When Ra2LuNbO6 in Fm-3m is calculated with r²SCAN, the net magnetization is 0.00 μB per atom.
Measurements on Cs2Te (Pnma) find a density of 4.3 g/cm³ (pycnometric). We ran GGA-PBE on Cs2Te in I41/amd and found that its ρ is 2.55 g/cc and its cohesive energy is 2.22 eV atom⁻¹.
We ran HSEsol on CdMg4S5 in I-4 and found that its calculated minimum direct band gap is 3.90 eV, its ρ is 2.70 g/cc and its energy relative to competing phases is 50 meV per atom.
We ran HSE on BiMgTaO6 in P-421m and found that its calculated band-gap energy is 1.80 eV.
Experimentally, NiP2 (C2/c) has an optical gap of 0.73 eV (298 K). We ran HSE06 with spin-orbit coupling on monoclinic NiP2 in C2/c and found that its calculated band-gap energy is 1.21 eV.
When Ac2MgO6Si in Fm-3m is calculated with r²SCAN, the calculated minimum direct band gap is 4.68 eV.
When Ba4O12TiZr3 in P4/mmm is calculated with HSE, the E_f is -3.36 eV atom⁻¹.
When H6Li2Ni in P-3m1 is calculated with r²SCAN, the calculated band-gap energy is 2.66 eV.